First-principles data

Calculations on the decomposition of chemisorbed or physisorbed N2H4 to surface-bound NH2NH and H on N/Ti-terminated TiN(100) with harmonic transition-state theory on rev-vdW-DF2 (remark: this method missed its lab check on barriers) yield a log₁₀ of the forward rate constant kf (s⁻¹) at 200 °C of 6.4, a log₁₀ of the forward rate constant kf (s⁻¹) at 300 °C of 7.4, a log₁₀ of the forward rate constant kf (s⁻¹) at 400 °C of 8.2, a lg(k_rev/s⁻¹) at 300 °C, site-normalised, unit coverages of 8.8 and a log10 of the reaction probability per incident gas molecule at 300 °C of -0.8.
With harmonic transition-state theory on rev-vdW-DF2, we obtain for the reaction TiCpCl3* + Al(CH3)2* → TiCpCl2* + Al(CH3)2Cl* on Al-terminated Al3Ti(110) (remark: this method missed its lab check on barriers; a lower minimum lies just before the saddle; further bonds break past the saddle) a log10 k_fwd (s⁻¹ per site, unit coverages) at 200 °C of 12.0, a log10 k_fwd (s⁻¹ per site, unit coverages) at 300 °C of 11.8 and a log10 k_fwd (s⁻¹ per site, unit coverages) at 400 °C of 11.7.